Calculated properties

We ran DD-PBE0 on HSE06 geometries on a substitutional Li impurity at the Zn site complexed with a substitutional Cu impurity at the Zn site in wurtzite OZn (charge 0, spin 1, about Cs symmetry, nucleus: Zn with 4 O at 1.96 to 1.97 Å, 3.21 Å from the atom with the most spin, mean of 2 alike) and found that its ⁶⁷Zn quadrupolar coupling constant CQ is 4.81 MHz and its spin-up minus spin-down electron count in the atom's Voronoi cell is 0.004 electrons. When a substitutional N impurity at the O site complexed with a substitutional N impurity at the O site in InGaZnO4 (indium gallium zinc oxide) (P2/m) (Ga and Zn ordered in rows, charge -1, spin 1/2, on the O site with 2 Ga and 2 Zn at a mean 2.03 Å and the O site with 2 Ga and 2 Zn at a mean 2.03 Å, about C1 symmetry, nucleus: Zn with 1 N at 1.98 Å and 3 O at 1.98 to 2.01 Å, 1.98 Å from the atom with the most spin) is calculated with PBEsol on HSE06 geometries, the ⁶⁷Zn quadrupolar coupling constant CQ is -12.9 MHz and the spin-up minus spin-down electron count in the atom's Voronoi cell is 0.012 electrons. When Zn on Ga's site next to a vacancy of Ga in wurtzite GaN (P63mc) (charge -1, spin 3/2, about C1 symmetry, nucleus: Zn with 4 N at 1.97 to 2.04 Å, part of the defect, 1.97 Å from the atom with the most spin) is calculated with DFT-HSE06, the ⁶⁷Zn quadrupolar coupling constant CQ is 9.64 MHz, the EFG asymmetry parameter η is 0.13, the spin-up minus spin-down electron count in the atom's Voronoi cell is 0.009 electrons, the site-projected net spin of s character (PAW sphere) is -0.005 electrons, the local p-channel spin population (PAW-sphere projection) is -0.005 electrons and the integrated d spin density inside the atomic PAW sphere is 0.019 electrons.